Simulation summary

According to r2SCAN + transition-state theory with a kT/h prefactor, •Si≡(Ge,O,Si) dangling bond near the interface of the HfO2/SiO2/Si0.5Ge0.5(001) stack with the Si0.5Ge0.5 strained to Si (0.4 Å into the Si0.5Ge0.5 from interface 4, the lower (001) face of Si0.5Ge0.5 against SiO2, total charge 0, reaction: Si• + H2 → Si-H + H) (remark: one path at one site in one model; the released atom ends up bonded, not free; the same calculation in HSE06 missed its lab check) has a log10 of the zero-point-corrected forward rate per second (at 125 °C) of 2.3 and a log10 of the zero-point-corrected forward rate per second (at 400 °C) of 6.9.
According to LC-ωPBE + transition-state theory with a kT/h prefactor, a Si dangling bond (backed by two Si and one O) near the interface of HfO2/SiO2 on Si(001) (0.5 Å into the Si from interface 4, the lower (001) face of Si against SiO2, total charge 0, reaction: Si• + H2O → Si-OH + H) (remark: one path at one site in one model; the molecule starts bonded to another atom; the released atom ends up bonded, not free; not checked against measurements) has a log10 of the zero-point-corrected forward rate per second (at 125 °C) of -4.9 and a log10 of the zero-point-corrected forward rate per second (at 400 °C) of 2.6.
According to HISS + transition-state theory with a kT/h prefactor, a Si dangling bond (backed by three Si, a model of the Pb1 centre) near the interface of SiO2 on Si(001) (0.6 Å into the Si from interface 2, total charge 0, reaction: Si-H + HF → Si-F + H2) (remark: one path at one site in one model; not checked against measurements) has a log10 of the zero-point-corrected forward rate per second (at 125 °C) of -7.8 and a log10 of the zero-point-corrected forward rate per second (at 400 °C) of 0.9.
According to HISS + transition-state theory with a kT/h prefactor, a Ge dangling bond (backed by two Si and one Ge) near the interface of SiO2 on relaxed Si0.5Ge0.5(001) (0.9 Å into the Si0.5Ge0.5 from interface 1, total charge 0, reaction: Ge• + HF → Ge-F + H) (remark: one path at one site in one model; the released atom ends up bonded, not free; not checked against measurements) has a log10 of the zero-point-corrected forward rate per second (at 125 °C) of -3.8 and a log10 of the zero-point-corrected forward rate per second (at 400 °C) of 3.3.
According to HISS + transition-state theory with a kT/h prefactor, a Si dangling bond (backed by two Si and one Ge, a centre of the Pb family) near the interface of SiO2 on strained Si0.75Ge0.25(001), lattice-matched in-plane to Si (0.9 Å into the Si0.75Ge0.25 from interface 1, total charge 0, reaction: Si-H → bare Si + H on a nearby anion) (remark: one path at one site in one model; the same calculation in HSE06 missed its lab check) has a log10 of the zero-point-corrected forward rate per second (at 125 °C) of -15.1 and a log10 of the zero-point-corrected forward rate per second (at 400 °C) of -3.4.
According to HSE06 + transition-state theory with a kT/h prefactor, dangling bond on a germanium atom with two Ge and one O nearest neighbors, in the vicinity of the GeO2/Ge(001) interface (0.9 Å into the Ge from interface 1, total charge +1, reaction: Ge-H + H in a bond of the channel → bare Ge + H2) (remark: one path at one site in one model; more than one step, with one saddle converged; not checked against measurements) has a log10 of the zero-point-corrected forward rate per second (at 125 °C) of -2.0, a log10 of the zero-point-corrected forward rate per second (at 400 °C) of 4.3, a log10 of the zero-point-corrected reverse rate per second (at 125 °C) of -1.4 and a log10 of the zero-point-corrected reverse rate per second (at 400 °C) of 4.7.
According to r2SCAN+rVV10 + transition-state theory with a kT/h prefactor, a dangling bond of Si3≡C• type near the SiO2/4H-SiC(11-20) interface (0.8 Å into the 4H-SiC from interface 2, total charge 0, reaction: C• + H2 → C-H + H) (remark: one path at one site in one model; the same calculation in HSE06 missed its lab check) has a log10 of the zero-point-corrected forward rate per second (at 125 °C) of 2.7, a log10 of the zero-point-corrected forward rate per second (at 400 °C) of 7.1, a log10 of the zero-point-corrected reverse rate per second (at 125 °C) of 6.2 and a log10 of the zero-point-corrected reverse rate per second (at 400 °C) of 9.2.
At the r2SCAN + transition-state theory with a kT/h prefactor level, regular network O atom close to the interface in model 2 of amorphous SiO2 on amorphous InGaZnO4 (1.8 Å into the amorphous SiO2 from interface 2, total charge +1, reaction: O-H → H on another O, sought towards the channel's middle) (remark: one path at one site in one model; not checked against measurements) shows a log10 of the zero-point-corrected forward rate per second (at 125 °C) of 2.9 and a log10 of the zero-point-corrected forward rate per second (at 400 °C) of 7.2.
At the HISS + transition-state theory with a kT/h prefactor level, normal Al-O bond near the interface of a-Al2O3 on a-In3GaZn2O8 (2.8 Å into the amorphous Al2O3 from interface 2, total charge 0, reaction: Al-O + H2 → Al-H + H-O) (remark: one path at one site in one model; not checked against measurements) shows a log10 of the zero-point-corrected forward rate per second (at 125 °C) of 5.2 and a log10 of the zero-point-corrected forward rate per second (at 400 °C) of 8.6.
According to HSE06 + transition-state theory with a kT/h prefactor, V_N near the interfaces of Si3N4 on polar-terminated Al0.25Ga0.75N (3.9 Å into the Al0.25Ga0.75N from interface 1, the metal face, (0001), of Al0.25Ga0.75N against Si3N4, total charge +2, reaction: H in the N vacancy → the vacancy + H on a nearby anion) (remark: one path at one site in one model; not checked against measurements) has a log10 of the zero-point-corrected forward rate per second (at 125 °C) of -15.5 and a log10 of the zero-point-corrected forward rate per second (at 400 °C) of -3.7.
According to r2SCAN + transition-state theory with a kT/h prefactor, a-Al2O3/a-InGaZn4O7 interface with a nearby oxygen vacancy (2.2 Å into the amorphous InGaZn4O7 from interface 1, total charge +2, reaction: H in the O vacancy + H on a nearby anion → the vacancy + H2) (remark: one path at one site in one model; the reactants have a lower arrangement; not checked against measurements) has a log10 of the zero-point-corrected forward rate per second (at 125 °C) of -2.1 and a log10 of the zero-point-corrected forward rate per second (at 400 °C) of 4.3.
At the RPBE + transition-state theory with a kT/h prefactor level, normal In-O bond near the interface of a-HfO2 on a-In2O3 (1.1 Å into the amorphous In2O3 from interface 2, total charge 0, reaction: In-O + H2 → In-H + H-O) (remark: one path at one site in one model; an end point may not be fully relaxed; not checked against measurements) shows a log10 of the zero-point-corrected forward rate per second (at 125 °C) of 9.6, a log10 of the zero-point-corrected forward rate per second (at 400 °C) of 11.2, a log10 of the zero-point-corrected reverse rate per second (at 125 °C) of 7.6 and a log10 of the zero-point-corrected reverse rate per second (at 400 °C) of 10.0.
At the r2SCAN + transition-state theory with a kT/h prefactor level, a-Al2O3/a-InGaZnO4 interface with a nearby oxygen vacancy (5.1 Å into the amorphous Al2O3 from interface 2, total charge 0, reaction: the O vacancy + H2 → 2 H on its cations) (remark: one path at one site in one model; not checked against measurements) shows a log10 of the zero-point-corrected forward rate per second (at 125 °C) of 6.5, a log10 of the zero-point-corrected forward rate per second (at 400 °C) of 9.4, a log10 of the zero-point-corrected reverse rate per second (at 125 °C) of -7.0 and a log10 of the zero-point-corrected reverse rate per second (at 400 °C) of 1.3.
At the HISS + transition-state theory with a kT/h prefactor level, a-HfO2/a-In3GaZn2O8 interface with a nearby oxygen vacancy (5.1 Å into the amorphous HfO2 from interface 1, total charge +2, reaction: H in the O vacancy + H on a nearby anion → the vacancy + H2) (remark: one path at one site in one model; the reactants have a lower arrangement; not checked against measurements) shows a log10 of the zero-point-corrected forward rate per second (at 125 °C) of 6.2 and a log10 of the zero-point-corrected forward rate per second (at 400 °C) of 9.2.
According to HSE06 + transition-state theory with a kT/h prefactor, V_O near the interface of HfO2/SiO2 on Si0.75Ge0.25(001) pseudomorphically strained to Si (1.2 Å into the amorphous SiO2 from interface 1, the upper (001) face of Si0.75Ge0.25 against SiO2, total charge +1, reaction: among the atoms of Si-H-Si, a step that breaks Si-H and forms O-H) (remark: one path at one site in one model; a more direct path may be much lower; not checked against measurements) has a log10 of the zero-point-corrected forward rate per second (at 125 °C) of -21.3 and a log10 of the zero-point-corrected forward rate per second (at 400 °C) of -7.1.
According to HISS + transition-state theory with a kT/h prefactor, a Si dangling bond (backed by three Si, a centre of the Pb family) near the interface of Si4O5N2 layer on Si(001) (0.9 Å into the Si from interface 1, total charge 0, reaction: Si-H → bare Si + H in a nearby bond) (remark: one path at one site in one model; the same calculation in HSE06 missed its lab check) has a log10 of the zero-point-corrected forward rate per second (at 125 °C) of -21.1, a log10 of the zero-point-corrected forward rate per second (at 400 °C) of -7.0, a log10 of the zero-point-corrected reverse rate per second (at 125 °C) of 5.8 and a log10 of the zero-point-corrected reverse rate per second (at 400 °C) of 9.0.
According to HSE06 + transition-state theory with a kT/h prefactor, a near-interface N-Ga3 dangling bond for Al2SiO5 on GaN(0001) (1.1 Å into the GaN from interface 2, the N face, (000-1), of GaN against Al2SiO5, total charge 0, reaction: among the atoms of N• + H2, a step that breaks N-H and forms N-H) (remark: one path at one site in one model; a more direct path may be much lower; the dangling bond's spin starts on another atom; not checked against measurements) has a log10 of the zero-point-corrected forward rate per second (at 125 °C) of 4.2, a log10 of the zero-point-corrected forward rate per second (at 400 °C) of 8.0, a log10 of the zero-point-corrected reverse rate per second (at 125 °C) of 4.2 and a log10 of the zero-point-corrected reverse rate per second (at 400 °C) of 8.0.
At the RPBE + transition-state theory with a kT/h prefactor level, an Si2=N• dangling bond near the Si3N4/polar GaN interfaces (5.2 Å into the amorphous Si3N4 from interface 1, the Ga face, (0001), of GaN against Si3N4, total charge 0, reaction: N• + H2 → N-H + H) (remark: one path at one site in one model; not checked against measurements) shows a log10 of the zero-point-corrected forward rate per second (at 125 °C) of 8.1, a log10 of the zero-point-corrected forward rate per second (at 400 °C) of 10.3, a log10 of the zero-point-corrected reverse rate per second (at 125 °C) of 6.9 and a log10 of the zero-point-corrected reverse rate per second (at 400 °C) of 9.6.
According to LC-ωPBE + transition-state theory with a kT/h prefactor, an As_2O≡Ga• centre near the interface of Al2O3 on Ga-terminated GaAs(001) (0.5 Å into the GaAs from interface 2, the lower cation-terminated (001) face of GaAs against Al2O3, total charge 0, reaction: Ga• + H2 → Ga-H + H) (remark: one path at one site in one model; the released atom ends up bonded, not free; not checked against measurements) has a log10 of the zero-point-corrected forward rate per second (at 125 °C) of 6.1, a log10 of the zero-point-corrected forward rate per second (at 400 °C) of 9.1, a log10 of the zero-point-corrected reverse rate per second (at 125 °C) of 1.5 and a log10 of the zero-point-corrected reverse rate per second (at 400 °C) of 6.4.
At the RPBE + transition-state theory with a kT/h prefactor level, an O vacancy near the interface of orthorhombic Hf0.5Zr0.5O2(100) on amorphous SiO2 (5.0 Å into the amorphous SiO2 from interface 1, total charge 0, reaction: Si-Si + H2O → Si-OH + H-Si) (remark: one path at one site in one model; may include a change elsewhere in the stack; the start differs between HSE06 and r2SCAN; not checked against measurements) shows a log10 of the zero-point-corrected forward rate per second (at 125 °C) of -2.2 and a log10 of the zero-point-corrected forward rate per second (at 400 °C) of 4.2.
At the HISS + transition-state theory with a kT/h prefactor level, a-Al2O3/a-InGa3Zn2O8 interface with a nearby oxygen vacancy (5.2 Å into the amorphous Al2O3 from interface 1, total charge +2, reaction: H in the O vacancy + H on a nearby anion → the vacancy + H2) (remark: one path at one site in one model; the H2 is bound to the site; the reactants have a lower arrangement; not checked against measurements) shows a log10 of the zero-point-corrected forward rate per second (at 125 °C) of -0.6 and a log10 of the zero-point-corrected forward rate per second (at 400 °C) of 5.2.
At the HISS + transition-state theory with a kT/h prefactor level, V_N near the SiO2/GaN(1-100) interface (0.5 Å into the GaN from interface 1, total charge +1, reaction: the N vacancy + H2 → 2 H on its cations) (remark: one path at one site in one model; may include a change elsewhere in the stack; the reactants have a lower arrangement; the start differs between HSE06 and r2SCAN; not checked against measurements) shows a log10 of the zero-point-corrected forward rate per second (at 125 °C) of 8.0 and a log10 of the zero-point-corrected forward rate per second (at 400 °C) of 10.2.
At the r2SCAN + transition-state theory with a kT/h prefactor level, an O vacancy near the interface of amorphous HfO2 on amorphous InGaZnO4 (0.8 Å into the amorphous InGaZnO4 from interface 1, total charge +2, reaction: H in the O vacancy + H on a nearby anion → the vacancy + H2) (remark: one path at one site in one model; not checked against measurements) shows a log10 of the zero-point-corrected forward rate per second (at 125 °C) of -3.2, a log10 of the zero-point-corrected forward rate per second (at 400 °C) of 3.6, a log10 of the zero-point-corrected reverse rate per second (at 125 °C) of 7.2 and a log10 of the zero-point-corrected reverse rate per second (at 400 °C) of 9.7.
At the HISS + transition-state theory with a kT/h prefactor level, a gallium dangling bond back-bonded to three nitrogen atoms near the interface of SiO2 on polar Al0.25Ga0.75N faces (0.6 Å into the Al0.25Ga0.75N from interface 1, the metal face, (0001), of Al0.25Ga0.75N against SiO2, total charge 0, reaction: Ga• + H2O → Ga-OH + H) (remark: one path at one site in one model; the released atom ends up bonded, not free; an end point may not be fully relaxed; may include a change elsewhere in the stack; more than one step, with one saddle converged; the reactants have a lower arrangement; no saddle lies above both ends; not checked against measurements) shows a log10 of the zero-point-corrected forward rate per second (at 125 °C) of -9.3 and a log10 of the zero-point-corrected forward rate per second (at 400 °C) of 0.0.
According to RPBE + transition-state theory with a kT/h prefactor, a-HfO2/a-InGaZn4O7 interface with a nearby oxygen vacancy (0.2 Å into the amorphous HfO2 from interface 1, total charge 0, reaction: the O vacancy + H2 → 2 H on its cations) (remark: one path at one site in one model; more than one step, with one saddle converged; not checked against measurements) has a log10 of the zero-point-corrected forward rate per second (at 125 °C) of 9.5, a log10 of the zero-point-corrected forward rate per second (at 400 °C) of 11.1, a log10 of the zero-point-corrected reverse rate per second (at 125 °C) of -6.7 and a log10 of the zero-point-corrected reverse rate per second (at 400 °C) of 1.6.
At the RPBE + transition-state theory with a kT/h prefactor level, V_O near the a-HfO2/a-SiO2 interface, model 2 (1.2 Å into the amorphous SiO2 from interface 1, total charge 0, reaction: Si-Si + a free H atom → Si• + H-Si, or a bridge of H) (remark: one path at one site in one model; not checked against measurements) shows a log10 of the zero-point-corrected forward rate per second (at 125 °C) of 10.8, a log10 of the zero-point-corrected forward rate per second (at 400 °C) of 11.9, a log10 of the zero-point-corrected reverse rate per second (at 125 °C) of 7.0 and a log10 of the zero-point-corrected reverse rate per second (at 400 °C) of 9.6.